Calculated properties

Crystal	Case	Functional	Remark	Energy barrier for permeation from the gas phase to the highest saddle point on the most favourable path through the glass [eV]	Bottleneck energy of the easiest diffusion path through the glass, relative to the most stable site [eV]
amorphous GeS2	one triplet O2 molecule, at one cell's bottleneck, centred 2.42 Å from the nearest atom of the undisturbed glass, closest contact O to S 2.88 Å	rev-vdW-DF2 on r2SCAN+rVV10 geometries	not checked against measurements; a learned potential made the glass; the search can miss sites where the gas takes an electron or reacts; one of the path's saddles is unconfirmed, so the barrier may be too low	0.41	0.63